Computed values

Within DD-PBE0 on HSE06 geometries, a hafnium–nitrogen defect pair (HfLa–NO) in hexagonal La₂O₃ (charge +1, spin 1/2, on the O site with 6 La at a mean 2.73 Å, about C1 symmetry, nucleus: La with 7 O at 2.35 to 2.85 Å, 4.83 Å from the atom with the most spin) (remark: this charge is never the stable one; the isotropic part lacks core polarization) is found to have an isotropic ¹³⁹La hyperfine coupling a of 9.86 MHz and an axial ¹³⁹La hyperfine coupling b (A∥ = a + 2b) of 1.60 MHz.
Ga on Hf's site next to La on Hf's site in HfZrO4 [Pc] (polar orthorhombic phase, Hf and Zr in alternate (001) planes, charge -1, spin 1/2, about C1 symmetry, nucleus: La with 8 O at 2.31 to 2.93 Å, part of the defect, 4.48 Å from the atom with the most spin) was studied in hybrid DFT (HSE06) (remark: this charge is never the stable one; the isotropic part lacks core polarization), where its isotropic ¹³⁹La hyperfine coupling a equals 81.5 MHz and its axial ¹³⁹La hyperfine coupling b (A∥ = a + 2b) equals 23.6 MHz.
Within hybrid DFT (HSE06), a lanthanum–vacancy defect pair (LaZr–VO) in m-ZrO₂ (charge -2, spin 1/2, on the O site with 3 Zr at a mean 2.09 Å, about C1 symmetry, nucleus: La with 7 O at 2.26 to 3.16 Å, part of the defect, 3.57 Å from the atom with the most spin) (remark: hardly checked against measurements for such a metal; the isotropic part lacks core polarization) is found to have an isotropic ¹³⁹La hyperfine coupling a of 4.62 MHz and an axial ¹³⁹La hyperfine coupling b (A∥ = a + 2b) of 5.49 MHz.
La on Hf's site next to W on Hf's site in monoclinic HfO2 [P21/c] (charge +2, spin 1/2, about C1 symmetry, nucleus: La with 7 O at 2.30 to 2.42 Å, part of the defect, 4.38 Å from the atom with the most spin) was studied in r2SCAN on HSE06 geometries (remark: the isotropic part lacks core polarization), where its isotropic ¹³⁹La hyperfine coupling a equals 127 MHz and its axial ¹³⁹La hyperfine coupling b (A∥ = a + 2b) equals 39.6 MHz.